DFT results

Compound & Symmetry & Method & Result \\
\hline
Mn3Co4Sb & I4/mmm, no. 139 & DFT (r2SCAN) & magnetic moment per atom 1.75 μB per atom \\
NbAg4Zn5 & P4/mmm, no. 123 & DFT (r2SCAN) & minimum silver–zinc bond distance d_min 2.75 Å; minimum niobium–zinc bond distance d_min 2.82 Å \\
MgAg3Ga2 & Cmmm, no. 65 & DFT (r2SCAN) & elastic constant C44 19.4 GPa; elastic constant C55 21.4 GPa; elastic constant C66 42.4 GPa \\
Cs2US3 & C2/m, no. 12 & r²SCAN+rVV10 & minimum uranium–sulfur bond distance d_min 2.74 Å; minimum cesium–sulfur bond distance d_min 3.26 Å \\
Zr2Pd3Au4 & C2/m, no. 12 & DFT (r2SCAN) & imaginary part of the dielectric constant due to interband transitions at 0.5 eV 49; imaginary part of the dielectric constant due to interband transitions at 0.75 eV 35; imaginary part of the dielectric constant due to interband transitions at 1 eV 24; imaginary part of the dielectric constant due to interband transitions at 1.25 eV 23; imaginary part of the dielectric constant due to interband transitions at 1.5 eV 21; imaginary part of the dielectric constant due to interband transitions at 2 eV 20 \\
Tl2WF6 & P21/c, no. 14 & r²SCAN+U & hole effective mass at 11° from the a axis 5.4 m₀; hole eff. mass (b direction) 13 m₀; m* of holes at 11° from the normal to (001) 30 m₀ \\
NaPb2InCl8 & P2/m & r²SCAN+rVV10 & Cl 3p orbital occupancy per atom 5.5; occupied Cl 3p band center relative to the valence band maximum -1.91 eV \\
PdPt2Ga2 & C2/m, no. 12 & DFT (r2SCAN) & imaginary part of the dielectric constant due to interband transitions at 0.5 eV 39; imaginary part of the dielectric constant due to interband transitions at 0.75 eV 36; imaginary part of the dielectric constant due to interband transitions at 1 eV 28; imaginary part of the dielectric constant due to interband transitions at 1.25 eV 22; imaginary part of the dielectric constant due to interband transitions at 1.5 eV 19; imaginary part of the dielectric constant due to interband transitions at 2 eV 15 \\
Ca2Pd6Sn & C2/m, no. 12 & hybrid DFT (HSE06) & theoretical band gap Eg 0.00 eV \\
CrH16C8O2Br2 & P-1 & r²SCAN+rVV10 & magnetic moment per atom 0.00 μB per atom \\
Tl4LaNp3O12 & Im-3m, no. 229 & DFT (r2SCAN) & volume 16.6 Å³/atom \\
As2Se2S & P-1, no. 2 & r²SCAN+rVV10 & a-axis hole effective mass 0.45 m₀; effective hole mass along a direction 16 degrees from the crystallographic b axis 1.4 m₀; m* of holes at 12° from the normal to (001) 9.7 m₀ \\
TlCu6O8I & Fm-3m, no. 225 & hybrid DFT (HSE06) & max abs(m) in Cu atomic spheres 0.57 Bohr magnetons \\
Ir3Zn & C2/m, no. 12 & DFT (r2SCAN) & mean ε2 over 800–2500 nm (interband only, no Drude term) 68 \\
Sc2Pt3Al5 & Cmc21, no. 36 & DFT (r2SCAN) & Bader volume averaged over Sc sites 11.2 Å3; Bader volume averaged over Pt sites 34.6 Å3; Bader volume averaged over Al sites 8.5 Å3 \\
PbNp2O8 & C2/m, no. 12 & r²SCAN shifted to the HSE06 gap with spin–orbit coupling & theoretical E_onset − Eg 0.23 eV; photon energy at which the direct absorption coefficient reaches 10 μm⁻¹ 2.34 eV; α at 589 nm (direct transitions only) 2.9 per μm; ideal solar cell efficiency for a 0.5 μm thick absorber with direct absorption only 20.4 % \\
Te7O6F30 & P-1, no. 2 & r²SCAN+rVV10 & E_hull 2 meV atom⁻¹; E_coh per atom 3.42 eV/atom; crystal density 4.59 g/cm³; formation energy per atom including spin-orbit coupling -1.985 eV/atom \\
C4H4N2O2 & Pbca, no. 61 & r²SCAN+rVV10 shifted to the HSE06 gap & long-wavelength refractive index 1.62; high-frequency dielectric constant 2.64; n(589 nm) 1.64; birefringence in the long-wavelength limit 0.221; Δn(589 nm) 0.232; Abbe number Vd 57 \\
Sr2Au4In3 & Cmce, no. 64 & DFT (r2SCAN) & Au 5d orbital occupancy per atom 9.7; Au 5d-band center vs. EF (occupied states) -4.74 eV; In 5s orbital occupancy per atom 1.4; In 5s-band center vs. EF (occupied states) -5.61 eV; In 5p orbital occupancy per atom 2.5; In 5p-band center vs. EF (occupied states) -3.08 eV \\
Ca2Pd9Bi & P4/mmm, no. 123 & DFT (r2SCAN) & average Bader charge of Ca 1.33 e; average Bader charge of Pd -0.38 e; average Bader charge of Bi 0.75 e \\
LiLa2AgO2Se2 & P-4m2 & hybrid DFT (HSE06) & theoretical smallest direct gap 2.97 eV; theoretical band gap including spin-orbit coupling 2.88 eV \\
CuAgGa2Po2Se2 & C2, no. 5 & r²SCAN+rVV10 & Ga 4p orbital occupancy per atom 1.8; Po 6p orbital occupancy per atom 4.3; Po 6p-band center vs. EF (occupied states) -2.77 eV; Se 4p orbital occupancy per atom 4.6; Se 4p-band center vs. EF (occupied states) -3.70 eV \\
Li3AuO2 & P42/mnm, no. 136 & r²SCAN shifted to the HSE06 gap & photon energy at which the direct absorption coefficient reaches 1 μm⁻¹ 3.92 eV; theoretical E_onset − Eg 0.14 eV; photon energy at which the direct absorption coefficient reaches 10 μm⁻¹ 4.41 eV; α at 589 nm (direct transitions only) 0.00 per μm; ideal solar cell efficiency for a 0.5 μm thick absorber with direct absorption only 0.1 % \\
CuPdCl4 & C2/m, no. 12 & r²SCAN+U+rVV10 & volume 24.0 Å³/atom \\